(0001) face of bare cobalt, ordered monolayer of the phosphonic acid C18H39O3P (R-PO(OH)2 → RPO3* + H2, R = octadecyl), 1-molecule cell, 4.76 molecules/nm² / r2SCAN+rVV10 on rev-vdW-DF2 geometries (remark: this kind of calculation missed its lab check; such changes were mostly too negative) / work function change upon coating -1.88 eV